DFT results

Within r2SCAN, Al9 Ba5 (R-3m, rhombohedral) is found to have an E_form of -0.28 eV per atom.

MgAu8Sb (P4/m) was studied in r2SCAN+rVV10, where its E_form equals -0.12 eV per atom.

kuksite (Pb3Zn3(TeO6)(PO4)2) was studied in r2SCAN+rVV10, where its E_form equals -1.87 eV per atom.

Within r2SCAN+U, Rb2LiMoF6 (Fm-3m) is found to have an E_form of -3.04 eV per atom.

Within r2SCAN, La1 Rh2 Te2 (P4/nmm, tetragonal) is found to have an E_form of -0.89 eV per atom.

F3 O1 Os1 (I4/m, tetragonal) was studied in r2SCAN+rVV10, where its E_form equals -1.65 eV per atom.

Within r2SCAN, Li4 Ni9 Si3 (R32, rhombohedral) is found to have an E_form of -0.25 eV per atom.

LiBH4 (P42/nmc) was studied in r2SCAN+rVV10, where its E_form equals -0.35 eV per atom. Experimentally, LiBH4 (Pnma) has a formation enthalpy of -184.72 kJ/mol (298 K).

Al1 S1 Sb1 Se2 (Pnma, orthorhombic) was studied in r2SCAN+rVV10, where its E_form equals -0.67 eV per atom.

Within r2SCAN+rVV10, Au1 Br6 Fe1 K2 (P-1, triclinic) is found to have an E_form of -1.05 eV per atom.

RbNi3AlO8 (R3m) was studied in r2SCAN+rVV10, where its E_form equals -1.58 eV per atom.

Cu1 K1 Mn1 S2 (Cmmm, orthorhombic) was studied in PBE, where its E_form equals -0.75 eV per atom.

Li8Fe3N6 (P-4m2) was studied in r2SCAN, where its E_form equals -0.41 eV per atom.

Within r2SCAN, Bi1 Mn1 Ni1 (P4/nmm, tetragonal) is found to have an E_form of -0.04 eV per atom.

Mo1 Re1 Ta2 (Fm-3m, cubic) was studied in r2SCAN, where its E_form equals -0.39 eV per atom.

Cl6 Co1 K2 (Fm-3m, cubic) was studied in r2SCAN+U+rVV10, where its E_form equals -1.29 eV per atom.